Simulation summary

At the transition-state theory on optB88-vdW//r2SCAN+rVV10 (no better than guessing on published processes) level, the initial uptake of bis(tert-butylimido)bis(dimethylamido)molybdenum after the inhibitor 3-hexyne (100 Pa; a layer with a one-molecule gap in each cell wherever it stays) on bare W(110) surface versus an amorphous Si$_{3}$N$_{4}$ surface with 4.3 NH$_{2}$ per nm² and 4.3 NH per nm² (precursor pressure at the surface 10 Pa) (remark: r2SCAN+rVV10 missed its lab check on sticking probabilities; first steps on ideal surfaces, not a film's selectivity; one patch of a glass that a learned potential made; the limits are for a further step that takes 1 s or no time; the slab has a lower form; this approach missed its lab check on selectivity; uptake on W(110) is rough) shows a lower bound on log10 of the ratio of uptake rates, W(110) to Si$_{3}$N$_{4}$, at 150 °C of -52.7, a lower bound on log10 of the ratio of uptake rates, W(110) to Si$_{3}$N$_{4}$, at 250 °C of -42.9, a lower bound on log10 of the ratio of uptake rates, W(110) to Si$_{3}$N$_{4}$, at 350 °C of -36.3, an upper bound on log10 of the uptake-rate ratio, W(110) to Si$_{3}$N$_{4}$, at 150 °C of -41.4, an upper bound on log10 of the uptake-rate ratio, W(110) to Si$_{3}$N$_{4}$, at 250 °C of -33.7 and an upper bound on log10 of the uptake-rate ratio, W(110) to Si$_{3}$N$_{4}$, at 350 °C of -28.5.